Within optPBE-vdW, a neutral Ga monovacancy (site 5 of 6) in Ga₂PSb (P1, #1) (24-atom cell, μi = μi(pure element)) (remark: doubtful: it includes the strain energy of another functional's geometry) is found to have a formation energy of 1.93 eV. A 2D sheet of HfSeHBr (R3m, #160) (number of layers: 2) was studied in BEEF-vdW (remark: doubtful), where its electron affinity equals 5.33 eV. A Bi-on-Sn substitution in Cd₂SnGeP₄ (I4̄, #82) (sublattice concentration 1/4) was studied in PBEsol+D3(BJ) (remark: doubtful), where its net spin moment of the cell equals 0.025 μB and its largest spin moment on one atom equals 0.002 μB. Within DFT (PBEsol), a (112̄0) slab of pilsenite (Bi₄Te₃) (R3̄m, #166) (11.2 Å slab) is found to have a surface energy of 0.50 J/m². Within DFT (PBEsol), an Al-on-Zn substitution (site 1 of 2) in Cd₄Zn₂STe₅ (P1, #1) (sublattice concentration 1/6) is found to have a substitution energy of 0.83 eV. Within DFT (PBEsol), BaSrSb₂O₇ (Amm2, #38) is found to have a formation energy of -2.10 eV per atom. AgTeI (C2/m, #12) was studied in HISS+SOC, where its theoretical smallest direct gap equals 1.143 eV. A (100) slab of BeCdSe₂ (Pna2₁, #33) (10.1 Å slab) was studied in HSE06 hybrid DFT, where its surface energy equals 0.34 J/m². Within mBEEF, a vanadium-on-Ti substitution (site 2 of 2) in Ti₄GaC₂Se (P6̄m2, #187) (sublattice concentration 1/16) (remark: doubtful: it includes the strain energy of another functional's geometry) is found to have a substitution energy of 0.69 eV. A neutral Ba-on-Sr antisite defect in BaSr₄Ca₄ (I4/mmm, #139) (27-atom cell, μi = μi(pure element)) was studied in MS-B86bl (remark: doubtful: it includes the strain energy of another functional's geometry), where its formation energy equals 0.08 eV. Within HSE06 hybrid DFT, PdFe₄Ni₂ (P1̄, #2) (remark: doubtful: it includes the strain energy of another functional's geometry) is found to have a formation energy of -0.11 eV per atom. Within HSE12, a sheet of Hf3TiTe8 is found to have a theoretical widest gap near the Fermi level of 0.222 eV and a theoretical gap between filled and empty levels of 0.222 eV.